DFT results

[r2SCAN with HSE06 band edges] Pt/amorphous HfSiO4 stack (remark: a learned potential made the glass; doubtful): hole barrier height = 3.46 eV
[r2SCAN+rVV10 with HSE06 band edges] P6/mmm LaZn5(11-21) on P21/c ZrO2(11-1) (remark: this method failed a lab check: a barrier's change between two metals on one substrate): electron barrier height = 1.13 eV, hole barrier height = 4.07 eV
[r2SCAN+rVV10 with HSE06 band edges] trigonal PtS2(0001)/cubic ZnGa2O4(111) heterointerface: VBM of PtS2 relative to ZnGa2O4 = 0.321 eV, CBM of PtS2 relative to ZnGa2O4 = -2.90 eV
[r2SCAN+rVV10] cubic ScSe(100)/hexagonal Nb5N6(0001) junction, coincidence cell 2: interfacial work of separation = 1.28 J m⁻², minimum atom–atom distance between film and substrate = 2.64 Å, contact potential difference Φ(ScSe) − Φ(Nb5N6) = -0.105 eV
[r2SCAN+rVV10] Fm-3m YH2(111) on Fm-3m Cu(111): interfacial work of separation = 2.10 J m⁻², minimum atom–atom distance between film and substrate = 1.80 Å, contact potential difference Φ(YH2) − Φ(Cu) = -2.06 eV
[r2SCAN+rVV10 with HSE06 band edges] Fm-3m Au(110) on Fm-3m Cs2PtCl6(110) (remark: this method failed a lab check: a barrier's change between two metals on one substrate): electron barrier height = 0.552 eV, hole barrier height = 2.60 eV
[r2SCAN+rVV10] hexagonal MnAs(10-10)/cubic ZnSe(100) junction: minimum atom–atom distance between film and substrate = 2.45 Å, interface dipole = -1.43 eV
[r2SCAN] K on Si(111): interface energy E_int = 0.431 J m⁻²
[r2SCAN+rVV10] P4/mmm BaNb7O9(001) on Fm-3m SrS(100): minimum atom–atom distance between film and substrate = 2.53 Å, interface dipole = -0.0541 eV
[r2SCAN+rVV10] rhombohedral InF3(01-12)/cubic ZnGa2O4(111) junction: interfacial work of separation = 0.699 J m⁻², minimum atom–atom distance between film and substrate = 1.89 Å, interface dipole = -0.479 eV
[r2SCAN+rVV10 with HSE06 band edges] cubic RbI(100)/orthorhombic GeAsSe(001) heterointerface: VBM of RbI relative to GeAsSe = 0.0499 eV, CBM of RbI relative to GeAsSe = 2.38 eV
[r2SCAN+rVV10 with HSE06 band edges] C2221 Y3TaO7(110) on P21/c LaVO4(001): VBM of Y3TaO7 relative to LaVO4 = 0.544 eV, CBM of Y3TaO7 relative to LaVO4 = 0.491 eV